Simulation summary

Q: What does r2SCAN-D4/SMD//B3LYP-D4 give for the aqueous oxidation of the Si-Si bond of SiH2(NH2)-SiH3 (a cluster model of silicon-rich nitride) by peracetic acid (multistep oxidation in 1 M etchant with 3 extra explicit solvent waters) (remark: this method missed its lab check)?
A: The Gibbs energy of the intermediate relative to the separated reactants (adduct, 25 °C) is -19.8 kJ/mol, the Gibbs energy of the second transition state relative to the separated reactants (2 Si-O bonds form, Si-Si breaks and O-O breaks, 25 °C) is -17.0 kJ/mol and the Gibbs energy of the product complex relative to the separated reactants (25 °C) is -539.3 kJ/mol.

Q: What does ωB97M-V/C-PCM//B3LYP-D4 give for the aqueous cleavage of the Si-O bond of Si(OH)3-OPO(OH)2 (a cluster model of phosphosilicate glass) by HF (3 further explicit waters, etchant at 1 mol/L, associative path) (remark: this method missed its lab check)?
A: The Gibbs energy of the intermediate relative to the separated reactants (adduct, 25 °C) is -25.2 kJ/mol.

Q: What does ωB97M-V/SMD//B3LYP-D4 give for the aqueous cleavage of the Y-O bond of YF2(H2O)-OY(OH)2(H2O) (a cluster model of Y2O3) by HCl (3 further explicit waters, etchant at 1 mol/L, its parts already together, a path on which the metal first binds the new group) (remark: this method missed its lab check; includes the metal's uptake of water; the metal may hold too few waters; forms with a further bridge, which can be much lower, were left out)?
A: The Gibbs energy of the intermediate relative to the separated reactants (with the bond whole and a new group other than water on the metal, 25 °C) is -158.1 kJ/mol and the Gibbs energy of the product complex relative to the separated reactants (25 °C) is -114.3 kJ/mol.

Q: What does ωB97M-V/SMD//B3LYP-D4 give for the aqueous cleavage of the Si-O bond of SiF3-OSO2OH (a cluster model of SiO2 in sulfuric acid) by HF (3 further explicit waters, etchant at 1 mol/L, associative path) (remark: this method missed its lab check)?
A: The Gibbs energy of the intermediate relative to the separated reactants (adduct, 25 °C) is -65.6 kJ/mol and the Gibbs energy of the product complex relative to the separated reactants (25 °C) is -63.3 kJ/mol.

Task: estimate the PBE0-D3(BJ)/SMD//B3LYP-D4 result for the aqueous cleavage of the Si-Si bond of Si(SiH3)F2-SiH3 (a cluster model of silicon) by H3PO4 (3 further explicit waters, etchant at 1 mol/L, associative path) (remark: this method missed its lab check).
Answer: Gibbs energy of the intermediate relative to the separated reactants (adduct, 25 °C) 16.8 kJ/mol

Q: What does ωB97M-V/C-PCM//B3LYP-D4 give for the aqueous VO(OH)₂-OVO(OH)₂ + F⁻ reaction (V–O cleavage, V₂O₅ cluster model) (3 extra explicit H2O, [etchant] = 1 M, incoming ligand coordinates to the metal first) (remark: this method missed its lab check; includes the metal's uptake of water; the metal may hold too few waters; forms with a further bridge, which can be much lower, were left out)?
A: The Gibbs energy of the intermediate relative to the separated reactants (with the bond whole and a new group other than water on the metal, 25 °C) is -32.4 kJ/mol and the Gibbs energy of the product complex relative to the separated reactants (25 °C) is -6.5 kJ/mol.

Q: What does ωB97M-V/C-PCM//B3LYP-D4 give for aq. Br₂ oxidation of In(OH)₂(H₂O)-AsH₂ (In-As bond, InAs cluster model) (multistep oxidation in 1 M etchant with 3 extra explicit solvent waters) (remark: this method missed its lab check; includes the metal's uptake of water; the metal may hold too few waters)?
A: The Gibbs energy of the intermediate relative to the separated reactants (with the bond whole and no new group other than water on the metal after the oxidant has split, 25 °C) is -171.7 kJ/mol.